{"formula": "HgZn2BeSe4", "sg": "I-42m", "case": "(103) surface", "xc": "r²SCAN+rVV10", "surface energy [J/m^2]": 0.66}
{"formula": "SeSn₃Te₂", "sg": "Cm", "case": "(11-2) facet", "xc": "r²SCAN+rVV10", "surface energy [J/m^2]": 0.33}
{"formula": "Si₂TeZn", "sg": "R3m", "case": "(11-20) facet", "xc": "r²SCAN+rVV10", "surface energy [J/m^2]": 0.90}
{"formula": "GaOs₂Sc", "sg": "Fm-3m", "case": "(311) facet", "xc": "r²SCAN", "surface energy [J/m^2]": 1.15}